DFT results

## BeHgS2 (Pna21, orthorhombic), (1 0 0) slab, film thickness 16.0 Å
HSE12s results
electron affinity χ: 3.90 eV

## Ag5F4Br (I4/m), (100) surface, 11.7 Å film
r²SCAN results
electron affinity χ: 5.03 eV

## HfZrTi2Se8 (C2/m), sheet, 1 layer
r²SCAN+D3(BJ) results
electron affinity χ: 5.40 eV

## SrAuBi (F-43m, cubic), (1 1 0) slab, film thickness 7.5 Å
LDA results
electron affinity χ: 3.53 eV

## LaTl5Te4 (C2/m, monoclinic), (1 1 0) slab, film thickness 8.9 Å
HSE06 results
electron affinity χ: 3.07 eV

## Pb3SnSe3Te (P4mm, tetragonal), (1 1 0) slab, film thickness 15.7 Å
HISS results
electron affinity χ: 3.79 eV

## Ca3SnSe4, (110) film, about 12 Å thick ({100} on the underlying cubic axes), with Zn for the outermost Ca
HSE06 results
electron affinity χ: 4.99 eV

## ScInS3, neutral missing sulfur atom (VS) (next to 1 In and 2 Sc) in a sheet, 20-atom supercell
PBEsol results
remark: doubtful
electron affinity χ: 4.68 eV

## SiGe (C2), (100) surface, 3.5 Å film, hydrogen-capped
HSE06 results
electron affinity χ: 2.23 eV

## CdHgSSe (Pmn21), (100) surface, 8.5 Å film
HSE06 results
electron affinity χ: 4.27 eV

## KTlS (P21/m), (100) surface, 5.6 Å film
LDA results
electron affinity χ: 2.25 eV

## CoAsTe (P213, cubic), (0 0 1) slab, film thickness 5.9 Å
SCAN+rVV10 results
electron affinity χ: 4.58 eV

## In2ZrF6 (C2/m, monoclinic), (0 1 0) slab, film thickness 11.6 Å
HSE06 results
electron affinity χ: 3.05 eV

## InGaSe3 (Cmc21), sheet, 1 layer
LDA results
electron affinity χ: 4.88 eV

## AgGaP2Se6 (P-31c, trigonal), nanosheet, 1L
LDA results
electron affinity χ: 4.71 eV

## BaIn2Te4 (I422, tetragonal), (1 0 0) slab, film thickness 4.2 Å
PBEsol results
electron affinity χ: 3.72 eV

## InGa4P5 (I-4m2, tetragonal), (1 0 0) slab, film thickness 7.8 Å
HSE06 results
electron affinity χ: 3.86 eV

## Mg2MnCl6, neutral magnesium-on-chlorine antisite defect (MgCl) (next to 2 Mg and 1 Mn) in a sheet, 27-atom supercell
HISS results
remark: doubtful
electron affinity χ: 2.97 eV

## ScInS2 (R-3m, rhombohedral), (11-20) slab, film thickness 3.7 Å
PBEsol results
electron affinity χ: 3.52 eV

## Rb2MgClBr3 (Immm, orthorhombic), (1 0 0) slab, film thickness 5.0 Å
HSE12+SOC results
electron affinity χ: 1.59 eV

## Ta4SiSe8 (F-43m, cubic), (0 0 1) slab, film thickness 10.3 Å
HSE06 results
electron affinity χ: 4.02 eV

## Ga2SiSe (I-42d), (110) surface, 6.0 Å film
LDA results
electron affinity χ: 5.00 eV

## Rb2PoCl6 (I4/m, tetragonal), (1 0 1) slab, film thickness 11.9 Å
HSEsol results
electron affinity χ: 3.15 eV

## corundum-type Ga2O3, (11-20) slab, film thickness 10.0 Å
r²SCAN results
electron affinity χ: 5.22 eV
observed: Ga2O3 (C2/m): electron affinity 4 eV

## In2PAs (Pmc21, orthorhombic), (0 1 0) slab, film thickness 14.6 Å
PBEsol results
electron affinity χ: 4.30 eV

## NaSrAs (F-43m, cubic), (1 1 0) slab, film thickness 10.1 Å
HSE06 results
electron affinity χ: 2.44 eV

## Be3ZnO4 (I-42m, tetragonal), (1 0 0) slab, film thickness 10.0 Å
PBEsol results
electron affinity χ: 6.35 eV

## PbO2, (110) surface slab, approximately 9 Å thick, with Se on the outermost O sites
HSE06 results
electron affinity χ: 5.70 eV

## BeZn3SeTe3 (Cm), (010) surface, 4.1 Å film
PBEsol+D3(BJ) results
electron affinity χ: 2.61 eV

## perovskite CaPbO3, (1 0 0) slab, film thickness 8.9 Å
r²SCAN results
electron affinity χ: 5.39 eV

## RbNaTlBi, (11-20) surface slab, roughly 11 angstroms thick, using the ordered phase's crystallographic axes, outermost sodium atoms replaced by indium
LDA results
electron affinity χ: 3.36 eV

## Cd4HgS2Se3 (R3m), (11-20) surface, 8.5 Å film
HSE06 results
electron affinity χ: 4.17 eV